Computed values

When the Mg2CoSn (11-20) surface (space group P6_3/mmc, #194) (8.8 Å thick film) is calculated with hybrid DFT (HSE06) (remark: doubtful: it includes the strain energy of another functional's geometry), the surface energy is 1.16 J/m2. We ran N12 on the (010) surface of Pd4Ni2Ge2Si (space group Amm2) (10.9 Å film) (remark: doubtful: it includes the strain energy of another functional's geometry) and found that its surface energy is 1.76 J/m2. When the RbCrVCl6 (11-20) surface (space group P312, #149) (12.4 Å thick film) is calculated with r²SCAN+rVV10 (remark: doubtful: it includes the strain energy of another functional's geometry), the surface energy is 0.41 J/m2. We ran PET-OMAD-S (machine-learned potential) on the Zr4TiIn3 (100) surface (space group I4/mmm, #139) (6.5 Å thick film) and found that its surface energy is 1.50 J/m2. When the Mg4AgGa5 (101) surface (space group P4/mmm, #123) (6.0 Å thick film) is calculated with DFT (r2SCAN) (remark: doubtful: the cells may differ in a second way, such as a distortion that only some of them made, so their differences needn't come from the stated change), the surface energy is 0.66 J/m2. We ran PET-MAD-S 1.6 (machine-learned potential) on the BeZnSe2 (010) surface (space group Pmn2_1, #31) (7.6 Å thick film) and found that its surface energy is 0.47 J/m2. When the (100) surface of Y3Sn7 (space group Cmmm) (6.5 Å film) is calculated with DFT (LDA) (remark: doubtful: it includes the strain energy of another functional's geometry), the surface energy is 1.12 J/m2. When the Mg4IrPtSi2 (11-20) surface (space group P-6m2, #187) (10.5 Å thick film) is calculated with PET-OMat-S (machine-learned potential), the surface energy is 1.16 J/m2. We ran DFT (r2SCAN) on the (110) surface of TiRhCoZn (space group F-43m) (4.2 Å film) and found that its surface energy is 2.18 J/m2. When the NaZrS2 (11-20) surface (space group R-3m, #166) (9.1 Å thick film) is calculated with hybrid DFT (HSE06) (remark: doubtful: it includes the strain energy of another functional's geometry), the surface energy is 0.67 J/m2. When the VCrMnGe (110) surface (space group F-43m, #216) (4.1 Å thick film) is calculated with DFT (PBEsol) (remark: doubtful), the surface energy is 2.31 J/m2. We ran r²SCAN+SOC on the MgSc2Hf (110) surface (space group P4/mmm, #123) (4.5 Å thick film) (remark: doubtful: it includes the strain energy of another functional's geometry) and found that its surface energy is 1.23 J/m2. When the InSn (001) surface (space group Pmmn, #59) (20.1 Å thick film) is calculated with SevenNet-0 (machine-learned potential), the surface energy is 0.24 J/m2. We ran r²SCAN+SOC on the ScHfN (11-20) surface (space group P3m1, #156) (4.8 Å thick film) (remark: doubtful: it includes the strain energy of another functional's geometry) and found that its surface energy is 2.06 J/m2. We ran MACE-MPA-0 (machine-learned potential) on the Fe3Co2 (110) surface (space group P4/mmm, #123) (7.9 Å thick film) and found that its surface energy is 2.44 J/m2. We ran r²SCAN+SOC on the BaPt3 (10-10) surface (space group R-3m, #166) (7.9 Å thick film) (remark: doubtful: it includes the strain energy of another functional's geometry) and found that its surface energy is 1.55 J/m2. When the (110) surface of Nb2Rh3Zn (space group P4/mmm) (4.1 Å film) is calculated with SevenNet-l3i5 (machine-learned potential), the surface energy is 1.59 J/m2. When the BaMg2Ag4Zn (11-20) surface (space group R-3m, #166) (11.5 Å thick film) is calculated with optB88-vdW (remark: doubtful: it includes the strain energy of another functional's geometry), the surface energy is 0.88 J/m2. When the (100) surface of Mg4ZnSe5 (space group I-4m2) (4.1 Å film) is calculated with BLYP (remark: doubtful: it includes the strain energy of another functional's geometry), the surface energy is 0.31 J/m2. We ran SevenNet-l3i5 (machine-learned potential) on the RuNbO4 (110) surface (space group I4_1md, #109) (7.2 Å thick film) and found that its surface energy is 1.04 J/m2. When the In3Al2AsSb4 (100) surface (space group C2, #5) (14.9 Å thick film) is calculated with DFT (LDA) (remark: doubtful: it includes the strain energy of another functional's geometry), the surface energy is 0.77 J/m2. We ran DFT (PBEsol) on the (101) surface of Zr4Ag (space group I4/m) (3.6 Å film) and found that its surface energy is 1.89 J/m2. When the ordered PdSe0.5S1.5 (100) surface (space group P2_1, #4) (11.5 Å thick film) is calculated with DFT (r2SCAN), the surface energy is 0.63 J/m2. When the YScTe3 (010) surface (space group P2_1/m, #11) (8.4 Å thick film) is calculated with PET-OMAD-S (machine-learned potential), the surface energy is 0.53 J/m2. When the Mg5Au4Ge (101) surface (space group P4/mmm, #123) (9.5 Å thick film) is calculated with DFT (r2SCAN), the surface energy is 1.06 J/m2. We ran SOGGA on the Pd8Cu2In (100) surface (space group C2/m, #12) (13.2 Å thick film) (remark: doubtful: it includes the strain energy of another functional's geometry) and found that its surface energy is 2.02 J/m2. When the Pb2Sn2S3Te (100) surface (space group P-1, #2) (6.9 Å thick film) is calculated with hybrid DFT (HSE06) (remark: doubtful: it includes the strain energy of another functional's geometry), the surface energy is 0.49 J/m2. We ran DFT (PBEsol) on the (11-20) surface of GaAlSe3 (space group R3c) (6.4 Å film) (remark: doubtful: the cells may differ in a second way, such as a distortion that only some of them made, so their differences needn't come from the stated change) and found that its surface energy is 0.40 J/m2. When the (100) surface of HfPt7 (space group I4/mmm) (7.9 Å film) is calculated with r²SCAN+SOC (remark: doubtful: it includes the strain energy of another functional's geometry), the surface energy is 2.20 J/m2. When the Hf2C (11-20) surface (space group R-3m, #166) (8.1 Å thick film) is calculated with mBEEF (remark: doubtful: it includes the strain energy of another functional's geometry), the surface energy is 2.72 J/m2. We ran DFT (r2SCAN) on the BaAgSi (001) surface (space group P2_13, #198) (10.2 Å thick film) and found that its surface energy is 0.79 J/m2. When the MgCdZnTe3 (010) surface (space group Imm2, #44) (8.9 Å thick film) is calculated with PET-OMat-S (machine-learned potential), the surface energy is 0.23 J/m2.